DFT results

Within harmonic transition-state theory on optB88-vdW//rev-vdW-DF2, the reaction CH3OH* + Br* → CH3O* + HBr* on Mo(110) (remark: the same calculation in rev-vdW-DF2 missed its lab check on barriers) is found to have a log₁₀(k_1/s⁻¹), forward step, per site with θ = 1 for each adsorbed reactant, T = 200 °C of 0.3, a log₁₀(k_1/s⁻¹), forward step, per site with θ = 1 for each adsorbed reactant, T = 300 °C of 2.4, a log₁₀(k_1/s⁻¹), forward step, per site with θ = 1 for each adsorbed reactant, T = 400 °C of 3.9 and a common logarithm of the rate constant of the back reaction in s⁻¹ per site, at 300 °C and unit coverages of 10.1.
the reaction Ru(acac)(CO)2* → Ru(acac)(CO)* + CO* on Ru(10-11) (acac: acetylacetonate) was studied in harmonic transition-state theory on optB88-vdW//rev-vdW-DF2 (remark: the same calculation in rev-vdW-DF2 missed its lab check on barriers; only an estimate, as no saddle converged), where its log10 of the forward rate coefficient in s⁻¹ at 200 °C equals 12.1, its log10 of the forward rate coefficient in s⁻¹ at 300 °C equals 12.3, its log10 of the forward rate coefficient in s⁻¹ at 400 °C equals 12.3 and its common logarithm of the rate constant of the back reaction in s⁻¹ per site, at 300 °C and unit coverages equals 10.1.